1. bare Ge(001)-(2×1) surface, biaxial strain −1.5%, reaction SiH3CH3(g) → SiH2CH3* + H* (dissociative adsorption) at the two atoms of one dimer (bare Ge and bare Ge), A = 2.48 nm² per surface cell: r2SCAN+rVV10 Si-Ge bond length of the newly formed bond in the product 2.38 Å, H-Ge bond length of the newly formed bond in the product 1.54 Å
2. tetragonal P42/nmc HfO2 with Sn substituting 6.25% of the cations, in-plane cell vectors of the polar phase's (001) plane scaled by 0% biaxial strain, own orientation of lowest energy, one special quasi-random Hf30Sn2O64 cell: DFT-PBEsol (remark: the same calculation in r2SCAN+rVV10 missed its lab check; the tetragonal cell is distorted, and is tetragonal only on average) orientationally averaged static dielectric constant, clamped cell 39.5, strain-clamped static relative permittivity normal to the film, fourfold axis perpendicular to the film normal 54.9, lowest eigenvalue of the clamped static dielectric tensor 18.2, second-largest principal static permittivity at constant strain 45.3, largest principal static dielectric constant at fixed strain 54.9
3. Ru interstitial in hydrogenated amorphous silicon carbonitride (a-SiCN:H, 21 at.% H), mean of per-cell minimum-energy sites: PBEsol on r2SCAN geometries (remark: not checked against measurements; the glass is a bond-switching model; charge or spin leaves the guest in some cells; an electronic state is unsure; the guest binds to a flaw of the glass in some cells; this method may prefer other sites) (+/0) thermodynamic transition level above the valence band edge 0.35 eV
4. non-crystalline Ga-Zn oxide of metal composition Ga:Zn = 2:1, Zn atom (bonded to 4 O and 1 H; to 5 O without the defect; 2.00 Å from the defect) at an O vacancy holding one H (charge -1; as H on metal; the missing O was bonded to 2 Ga and 1 Zn; nearest metals Ga at 1.7 Å, Zn at 2.0 Å, Ga at 2.5 Å, Zn at 3.0 Å and Ga at 3.1 Å): HSE06 on r2SCAN geometries (remark: such values missed their lab check; a learned potential made the glass; metals trap two of the electrons) nuclear quadrupole coupling constant C_Q of ⁶⁷Zn 33.1 MHz
5. β-Ga2O3, pair made of magnesium substituting for gallium and silicon substituting for gallium (Mg_Ga–Si_Ga), charge +1, spin 1/2, on the Ga site with 4 O at a mean 1.84 Å and the Ga site with 6 O at a mean 2.00 Å, about C1 symmetry, nucleus: Ga with 4 O at 1.81 to 1.92 Å, 1.92 Å from the atom with the most spin: DFT-HSE06 (remark: the isotropic part lacks core polarization) Fermi contact term for ⁶⁹Ga -76.4 MHz, dipolar hyperfine coupling T(⁶⁹Ga) (A∥ = A_iso + 2T) 2.01 MHz
6. a single Ag adatom on monolayer 1T-PtS2: r2SCAN+rVV10 (remark: may depend on the cell and k-mesh) nearest-neighbour distance to S at the saddle point for the most facile hop 2.55 Å, vertical distance above the clean surface's outermost atom at the saddle of the minimum-barrier hop 1.79 Å, QTAIM (Bader) charge at the saddle point of the lowest-barrier hop 0.42 e, unsigned Hirshfeld spin moment of the adatom in the transition state for the easiest hop 0.12 Bohr magnetons
7. 3C-SiC (space group F-43m), pair made of carbon on the silicon site and carbon on the silicon site (C_Si–C_Si), 3C polytype, charge +1, spin 1/2, about Cs symmetry, nucleus: C with 4 C at 1.57 to 1.67 Å, part of the defect, 1.57 Å from the atom with the most spin: DFT-HSE06 smallest-magnitude principal value of the ¹³C hyperfine tensor -23.3 MHz, intermediate-magnitude principal value of the ¹³C hyperfine tensor -24.9 MHz, ¹³C hyperfine principal value Azz (largest in magnitude) -25.8 MHz, core polarisation term of the ¹³C isotropic HFCC 2.80 MHz
8. Cu (space group Fm-3m), Pb solute atom at the (111) surface, Pb dopant occupying a step-edge Cu lattice site, one dopant per 7.6 Å step length, non-reconstructed (332) vicinal slab, 11.7 Å terraces, close-packed B-step with a triangular microfacet: DFT-PBEsol vertical distance above the unrelaxed step edge 0.42 Å, lateral offset from the unrelaxed step edge toward the lower terrace 0.25 Å, shortest lead-copper distance 2.65 Å
9. hexagonal GaN, pair made of cadmium substituting for gallium and scandium substituting for gallium (Cd_Ga–Sc_Ga), charge 0, spin 1/2, about Cs symmetry, nucleus: Cd with 4 N at 2.14 to 2.28 Å, part of the defect, 2.28 Å from the atom with the most spin: r2SCAN on HSE06 geometries (remark: the isotropic part lacks core polarization) ¹¹¹Cd isotropic hyperfine coupling constant 283 MHz, b(¹¹¹Cd) [A∥ = a + 2b] -36.1 MHz
10. Zn/Ge co-doped zinc-blende GaN (8.33% Zn and 8.33% Ge, as fractions of cation sites), relaxed lattice parameters and positions (zero stress), one Ga40Zn4Ge4N48 SQS, no configurational averaging: HSE06 on r2SCAN+rVV10 geometries (remark: not checked against measurements) ΔEv relative to wurtzite (anion alignment) 0.12 eV, conduction band edge position relative to the wurtzite conduction band edge, aligned at the anions -0.09 eV
11. 4-cation-layer free-standing (110) slab of α-PbO2-structured SnO2 (Pbcn), indexing cell 4.7 Å × 5.7 Å × 5.2 Å, HF uptake of 2 per 39 Å² per side: r2SCAN+rVV10 (remark: not checked against measurements) cation-plane spacing d(1–2), numbered from the outermost plane, mean of top and bottom 3.640 Å, cation-plane spacing d(2–3), numbered from the outermost plane, mean of top and bottom 3.642 Å
12. tetragonal SrTiO3(001) with a SrO top layer, originally bare, after O-to-F substitution of 9.9 O per nm² at 2 F per replaced O, removal of one surface atom as SrF2(g), surface area of 1.21 nm² per cell: rev-vdW-DF2//r2SCAN+rVV10 (remark: not checked against measurements; a rebuilt layer, which a real surface needn't reach; an upper bound) removal energy of the most easily removed site found, with surface species providing any ligands 4.75 eV
13. the intermediate in the aqueous cleavage of the Ge-O bond of GeH3-OH by acid hydrolysis with H3O⁺, 3 further explicit waters, etchant at 1 mol/L, associative path; at this point: adduct: B3LYP-D4/C-PCM internuclear distance of the scissile Ge–O bond to the leaving group 2.138 Å
14. surface reaction ZrF4* + AlH2* → AlH2F* + ZrF3* on Al-terminated D0_23-ZrAl3(110): RPBE//rev-vdW-DF2 (remark: this method puts whole depositions too far uphill) reaction energy at infinite separation of the adsorbed species 0.29 eV
15. SiH2Cl2 on the InP(100) 2×2 reconstruction, P-dimer terminated, one H per dimer, coverage 0.72 per nm², reacted: split into SiH2Cl (on P) and Cl (on In), 1 Si-Cl bond opened: ωB97M-V//r2SCAN+rVV10 (remark: not checked against measurements; other products may be lower) adsorption energy of the reacted state relative to the gas-phase molecule (negative if exothermic) -0.68 eV
16. sphalerite-type CdTe, rhenium substituting for cadmium (Re_Cd), total magnetization (μB): 4 for q = +1, 5 for q = 0, metastable minimum for q = +1: DFT-HSE06 (remark: from an extrapolated curve; such barriers missed their lab check, and real ones can be far lower) Eb,n (classical, CC diagram, q = +1 before capture) 0.23 eV, height of the crossing point above the initial-state minimum in the configuration coordinate diagram, hole capture at q = 0 0.11 eV
17. In vacancy near the Al2O3/As-terminated In0.5Ga0.5As(001) interface, interface 2 (lower, As-terminated In0.5Ga0.5As (001) vs Al2O3), 8.4 Å into In0.5Ga0.5As, site with 4 As bonds: DFT-HSE06 (remark: one site in one model; the defect moves or rebonds away from this site; not converged with the cell's size; this method missed its lab check) U_eff = E(q+1) + E(q−1) − 2E(q) at q = +2 -0.51 eV, U_eff = E(q+1) + E(q−1) − 2E(q) at q = +1 0.91 eV
18. amorphous In-Ga-Zn oxide (In:Ga:Zn = 3:1:2), Zn atom (bonded to 4 O; 3.92 Å from the defect) at interstitial H (charge -1; as H on metal; nearest metals In at 1.8 Å, Zn at 2.0 Å, Ga at 2.7 Å, In at 2.8 Å and Zn at 2.9 Å): DFT-r2SCAN (remark: not checked against measurements; a learned potential made the glass; usually not the lowest form at this charge; includes a lasting rearrangement of the glass; without the cell's charged background, about 0.2 eV higher per unit of positive charge; with the core hole its sign may differ) initial-state Zn 1s binding energy relative to the average for zinc in the defect-free film 0.08 eV, initial-state ΔBE(Zn 1s) vs. the same atom without the defect 0.05 eV
19. a-InGaZnO (In:Ga:Zn = 3:2:1), O atom (bonded to 3 In and 1 Zn; 3.00 Å from the defect) at interstitial H (charge -1; as H on metal; nearest metals Ga at 1.6 Å, Zn at 1.8 Å, Ga at 2.9 Å, Ga at 3.2 Å and In at 3.4 Å): DFT-r2SCAN (remark: such values missed their lab check; a learned potential made the glass; usually not the lowest form at this charge) NQCC C_Q for ¹⁷O -2.17 MHz, asymmetry parameter of the nuclear quadrupole interaction 0.69
20. monoclinic HfO2 (space group P2_1/c), pair made of nitrogen substituting for oxygen and the copper interstitial (N_O–Cu_i), charge +1, spin 1/2, on the O site with 3 Hf at a mean 2.08 Å, about C1 symmetry, nucleus: Cu with 1 N at 1.90 Å, 3 O at 1.94 to 1.95 Å and 2 Hf at 2.52 to 2.54 Å, part of the defect and with the most spin: PBEsol on HSE06 geometries (remark: not checked against measurements) copper-63 quadrupolar coupling constant -2.38 MHz
21. second transition state for Si–O bond breaking in aqueous SiO2 etching by H2O with the aid of H3PO4 (cluster model Si(OH)3-OSi(OH)2F), 3 further explicit waters, etchant at 1 mol/L, associative path; at this point: Si-O breaks and 2 H transfers: B3LYP-D4/C-PCM internuclear distance of the scissile Si–O bond to the leaving group 1.927 Å, imaginary frequency (absolute value) 556 cm⁻¹
22. amorphous In-Ga-Zn oxide (In:Ga:Zn = 3:1:1), 14 Ga atoms, defect-free, quenched sample 5: DFT-r2SCAN (remark: not checked against measurements; a learned potential made the glass) site-to-site standard deviation of the initial-state gallium 1s core-level shift 0.23 eV, most negative initial-state Ga 1s XPS chemical shift from the mean binding energy -0.29 eV, largest positive deviation of the initial-state Ga 1s core-electron binding energy (CEBE) from its mean over the atoms 0.58 eV
23. Cl-for-O substitution in amorphous Ga-Zn oxide with 1 Ga to every 2 Zn, in place of an O atom that had two Ga neighbors at 1.86 and 1.88 Å and one Zn neighbor at 1.96 Å: HSE06 (relaxed in HSE06) (remark: a learned potential made the glass; not checked against measurements; one site in one model; includes a lasting rearrangement of the glass) Fermi level, counted upwards from the conduction band minimum, at which the ion takes two electrons and parts into a neutral O vacancy and a distant ion (charge +1) 0.00 eV
24. alpha-quartz SiO2 (space group P3_221), pair made of fluorine substituting for oxygen and an oxygen vacancy defect (F_O–v_O), total magnetization (μB): 0 for q = +3, 1 for q = +2, metastable minimum for q = +3: DFT-r2SCAN (remark: one charge is never the lowest (negative U); the pair isn't bound at some charges; an unsure charge correction; from an extrapolated curve; such values missed their lab check) Franck–Condon relaxation energy in charge state +3 after a vertical transition from charge state +2 2.09 eV
25. bixbyite In2O3(111) ALD starting surface with 3.4 bridging hydroxyls (OH) per nm², reaction OH* + NH3 → NH2* + H2O (surface group's replacement), A = 1.78 nm² per surface cell: transition-state theory on RPBE//r2SCAN+rVV10 (remark: not checked against measurements; the barrier may be largely the molecule's release from another site) log10 of the rate constant in s⁻¹ from the adsorbed state at 400 °C 5.7
26. gas-phase dissociation Si(NMe2)4⁺ → Si(NMe2)3 + NMe2⁺ (rearranged): ωB97M-V//ωB97X-D3(BJ) (remark: not checked against measurements) dissociation energy (T = 0 K) 2.79 eV
27. the reaction Ru(tmm)(CO)3* → Ru(CO)3* + tmm* on Ru(10-15) precovered with 8.9 CO per nm², 1.69 nm² cell, tmm: trimethylenemethane: r2SCAN+rVV10//rev-vdW-DF2 (remark: the same calculation in rev-vdW-DF2 missed its lab check on clean surfaces' barriers; the saddle has no imaginary mode on a rigid slab; the clean surface's value is doubtful) TS energy shift, covered minus clean surface, gas-referenced 2.36 eV
28. Dy2O3 (space group Ia-3), interstitial Cr: DFT-r2SCAN (remark: this charge state isn't settled) nearest-neighbour Cr–O distance, charge state 0 1.95 Å
29. rutile TiO2 (space group P42/mnm), Hg on Ti's site, net spin 0 μB at charge +2 and 1 μB at charge +1: DFT-HSE06 (remark: one charge is never the lowest (negative U); depends on the cell's size) mass-weighted structural difference ΔQ = (Σ mi ΔR_i²)^½ between charge states +2 and +1 2.02 amu^½ Å, largest shift in atomic position between the relaxed +2 and +1 charge states 0.13 Å
30. Si2H6* dissociation to 2 SiH3* on Ir(111) pre-covered with 7.8 Cl atoms/nm², in-plane cell area 1.03 nm²: RPBE//rev-vdW-DF2 (remark: not checked against measurements; the layer rearranges into a higher form than its reference, and a lower one may exist; a pose with a barely broken bond is lower; an adsorbed state may be short-lived; it may split as it lands; a bond is so stretched that an adsorbate may be little more than its pieces; the search may have missed a lower arrangement of the layer) reaction energy at infinite separation of the adsorbed species -1.62 eV
31. non-crystalline Ga-Zn oxide of metal composition Ga:Zn = 5:1, Ga atom (bonded to 4 O; 3.07 Å from the defect) at interstitial H (charge +1; as a hydroxyl; nearest metals Ga at 2.3 Å, Ga at 2.4 Å, Ga at 2.7 Å, Ga at 2.9 Å and Ga at 3.1 Å): LAK on r2SCAN geometries (remark: such values missed their lab check; a learned potential made the glass) nuclear quadrupole coupling constant C_Q of ⁷¹Ga 25.5 MHz
32. a-InGaZnO (In:Ga:Zn = 1:4:1), O atom (neighbours Ga at 1.91 Å (which has 4 O), Ga at 1.94 Å (5 O), Ga at 2.04 Å (5 O), In at 2.51 Å (6 O); 2.64 Å from the defect) at an O vacancy holding one H (charge +1; as H on metal; the missing O was bonded to 2 Ga; nearest metals Ga at 1.8 Å, Ga at 2.4 Å, Zn at 2.7 Å, Ga at 2.9 Å and Zn at 3.0 Å): HSE06 ΔSCF on r2SCAN geometries (remark: not checked against measurements; a learned potential made the glass; without the cell's charged background, about 0.2 eV higher per unit of positive charge) oxygen 1s core-level binding energy minus its mean value in the film without defects 0.80 eV